Calculated properties

r2SCAN meta-GGA predicts that Ti5Pd2NiSi8 (Pm, No. 6) has an electronic density of states near the Fermi level (within about 0.4 eV) of 0.420 states/eV per atom. r2SCAN meta-GGA gives neutral interstitial O (O_i) in ordered Hf0.2Zr0.8C (C2/m, No. 12) (supercell size: 30 atoms) an electronic density of states near the Fermi level (within about 0.4 eV) of 0.150 states/eV per atom. MACE-MPA-0 (machine-learned potential) gives MgVGe (P4/nmm, No. 129) a B_0 of 76 GPa. PET-OMat-S+D3(BJ) (machine-learned potential) gives Ba2LiAgHfS5 (P-1, No. 2) a ΔH_f of -1.67 eV/atom. r2SCAN meta-GGA gives a P dopant on an As site (PAs) (site 3 of 4) in In2Ga2Al3As7 (Cm, No. 8) (site fraction 1/14) a substitution energy E_sub of -0.12 eV. r2SCAN meta-GGA predicts that a K dopant on a Na site (KNa) in NaAgF2 (P6_3/mmc, No. 194) (site fraction 1/8) has a median energy of optical transitions of 9.920 eV. DFT (PBEsol) gives a neutral missing N atom (VN) in LaZrN2 (R-3m, No. 166) (supercell size: 28 atoms) an electronic density of states near the Fermi level (within about 0.4 eV) of 0.333 states/eV per atom. DFT (PBEsol) gives IrCo (R-3m, No. 166) a ΔH_f of 0.08 eV/atom. DFT (PBEsol) predicts that a neutral Mo antisite on the S site (MoS) (next to 1 Re and 2 Ti) in a sheet of TiMoReS6 (supercell size: 27 atoms) (remark: doubtful) has a vacuum work function of 4.86 eV. optB88-vdW predicts that Rh5Pt7 (C2/m, No. 12) has an electronic density of states near the Fermi level (within about 0.4 eV) of 1.611 states/eV per atom. vdW-DF-C09 gives a neutral Nb-on-Ni antisite in NbCo4Ni (F-43m) (24-atom cell, from the pure elements) (remark: doubtful: it includes the strain energy of another functional's geometry) a formation enthalpy of -0.95 eV. MACE-MPA-0 (machine-learned potential) predicts that ScVSb(100) surface (Pnma, No. 62) (slab thickness = 10.7 Å) has an E_surf of 1.57 J/m2. r2SCAN meta-GGA gives a neutral La antisite on the Mg site (LaMg) in MgLa2Y (P4mm, No. 99) (32-atom supercell, referenced to the pure elements) a formation enthalpy of 0.63 eV. PET-MAD-S 1.6+D3(BJ) (machine-learned potential) gives ordered ZnSiP0.5Sb0.5As (C2, No. 5) a B_0 of 71 GPa. r2SCAN+SOC predicts that MgTa4Rh5 (P4/mmm, No. 123) (remark: doubtful: it includes the strain energy of another functional's geometry) has a ΔH_f of -0.51 eV/atom. SevenNet-0 (machine-learned potential) predicts that Ba2Pd6AlSb(11-20) surface (R-3m, No. 166) (slab thickness = 6.8 Å) (remark: doubtful: the cells may differ in a second way, such as a distortion that only some of them made, so their differences needn't come from the stated change) has an E_surf of 0.67 J/m2. r2SCAN meta-GGA predicts that MoPt7N16 (P1, No. 1) (near configuration) (remark: doubtful) has a highest spin magnetic moment among all atomic sites of 0.668 μ_B and a pair interaction energy (negative = attractive) of -0.349 eV. DFT-LDA predicts that a film with its surfaces parallel to the (001) planes of Pt5Ni4 (parent-cubic {210} orientation, thickness of about 8 Å, with replacement of the outermost nickel by gold) has a vacuum work function of 5.14 eV. r2SCAN+D3(BJ) gives an I dopant on a Se site (ISe) in NbMoS3Se (P1, No. 1) (site fraction 1/6) a substitution energy E_sub of 0.01 eV. DFT (PBEsol) gives a film with its surfaces parallel to the (10-10) planes of NaSrBi (roughly 7 angstroms thick, using the ordered phase's crystallographic axes, outermost strontium atoms replaced by calcium) a calculated direct band gap of 0.329 eV. DFT-LDA gives Co substituting for Au in Au (Im-3m) (6.25% Co) an electronic density of states near the Fermi level (within about 0.4 eV) of 0.522 states/eV per atom, an electron spin polarization in an energy window around E_F of -41.80 %, a total spin magnetic moment of the cell of 1.541 μ_B and a highest spin magnetic moment among all atomic sites of 1.623 μ_B. r2SCAN meta-GGA gives a neutral As-on-Zn antisite in LaZnHfAs3 (P21/m) (24-atom cell, from the pure elements) a formation enthalpy of 2.27 eV. HISS gives Sr2Sc2O5(010) surface (C2/m, No. 12) (slab thickness = 8.2 Å) a calculated direct band gap of 4.882 eV. HSEsol predicts that a neutral missing O atom (Va_O) (site 1 of 4) in Mg2V2O7 (C2/c, No. 15) (supercell size: 44 atoms) has a calculated width of the largest electronic gap close to E_F of 2.852 eV and a calculated energy of the lowest unoccupied state relative to the highest occupied state of 2.852 eV. r2SCAN meta-GGA predicts that Sr2BiSbO2Te3 (Cm, No. 8) has an atomic volume of 28.2 Å^3/atom. r2SCAN meta-GGA predicts that the (10-10) surface of IrCo5 (P-62m) (7.5 Å film) has a vacuum work function of 4.37 eV. r2SCAN meta-GGA gives Ca4RhAu3 (R-3m) an atomic volume of 22.5 Å^3/atom. PET-OMat-S (machine-learned potential) gives CoPt3Cu2 (Pmm2) a ΔH_f of -0.03 eV/atom. HSE12s gives TaTcIrAl(110) surface (F-43m, No. 216) (slab thickness = 13.1 Å) (remark: doubtful: it includes the strain energy of another functional's geometry) an E_surf of 3.24 J/m2. r2SCAN+SOC gives Au2InBi (P-6m2, No. 187) (remark: doubtful) a ΔH_mix relative to AuBi (P63/mmc) and AuIn (P63/mmc) of 8.697 meV atom⁻¹. HSE06 hybrid DFT gives a neutral missing N atom (VN) (next to 4 In) in In4Al2N5As (Cm, No. 8) (36-atom supercell, referenced to the pure elements) (remark: doubtful: it includes the strain energy of another functional's geometry) a formation enthalpy of 1.61 eV. r2SCAN meta-GGA predicts that Mo substituting for Mg in MgCu2SiS4 (Pmn21) (1 in 4) has a total spin magnetic moment of the cell of 2 μ_B and a highest spin magnetic moment among all atomic sites of 1.289 μ_B.